Calculated properties

Within r²SCAN, Ba2Zn3In4Al (P-4m2) is found to have a cell volume per atom of 26 A^3/atom.
La7Pt2Ge2 (Imm2) was studied in r²SCAN, where its cell volume per atom equals 30 A^3/atom.
Within r²SCAN, Co3Al (Cmcm) is found to have a cell volume per atom of 11 A^3/atom.
C13H15N3O2 (P21/m) was studied in r²SCAN+rVV10, where its cell volume per atom equals 9 A^3/atom.
CeMnAl2 (Cmcm) was studied in r²SCAN, where its cell volume per atom equals 18 A^3/atom.
CaY2F8 (Fmm2) was studied in r²SCAN, where its cell volume per atom equals 15 A^3/atom.
Within r²SCAN+U+rVV10, MnUI6 (P-31m) is found to have a cell volume per atom of 41 A^3/atom.
CoPd2 (Pnma) was studied in r²SCAN, where its cell volume per atom equals 14 A^3/atom.
Within r²SCAN, AuSb2P (Cm) is found to have a cell volume per atom of 23 A^3/atom.
orthorhombic perovskite HoGaO3 was studied in r²SCAN, where its cell volume per atom equals 11 A^3/atom.
Within r²SCAN, LiMoFeAl (F-43m) is found to have a cell volume per atom of 12 A^3/atom.
Rb2CuBr3Cl (Immm) was studied in r²SCAN+rVV10, where its cell volume per atom equals 30 A^3/atom.
Na10Se4S (I4/m) was studied in r²SCAN+rVV10, where its cell volume per atom equals 25 A^3/atom.
La2AgSi2 (P4/mbm) was studied in r²SCAN, where its cell volume per atom equals 25 A^3/atom.
Within r²SCAN, Cu5Sn (Cmmm) is found to have a cell volume per atom of 13 A^3/atom.
C32H20Cl4Cu2N2O8 (C2/m) was studied in r²SCAN+rVV10, where its cell volume per atom equals 12 A^3/atom.